When orthorhombic BaPbO3 (initialized in the C2/m phase) is calculated with AM05, the energy relative to the Imma structure is 0.00 meV/atom.

When rhombohedral LaAlO3 [R-3c] is calculated with PBE (remark: doubtful: it includes the strain energy of another functional's geometry), the energy relative to the Imma structure is -0.07 meV/atom.

When cubic PbHfO3 [Pm-3m] is calculated with LDA (remark: doubtful: it includes the strain energy of another functional's geometry), the energy relative to the Imma structure is 27.02 meV/atom.

When CuIn [Pm-3m] is calculated with optB88-vdW (remark: doubtful: it includes the strain energy of another functional's geometry), the energy relative to the Imma structure is 46.11 meV/atom.

When F2 Mg1 [Imma] (initialized in the C2/m phase) is calculated with PBE, the energy relative to the Imma structure is -0.01 meV/atom.

When SrSnO3 [Cmcm] is calculated with MACE-MPA-0 (machine-learned potential), the energy relative to the Imma structure is 60.89 meV/atom.

When cubic perovskite SrZrO3 is calculated with rigid-ion Morse (force field), the energy relative to the Imma structure is 16.94 meV/atom.

We ran PBE on S2 V1 [P-3m1] (remark: doubtful: it includes the strain energy of another functional's geometry) and found that its energy relative to the Imma structure is -234.9 meV/atom.

When Ca3GeS [Pm-3m] is calculated with r2SCAN+SOC (remark: doubtful: it includes the strain energy of another functional's geometry), the energy relative to the Imma structure is 178.4 meV/atom.

We ran SevenNet-l3i5 (machine-learned potential) on Ba1 O3 Sn1 [R-3c] and found that its energy relative to the Imma structure is 0.00 meV/atom.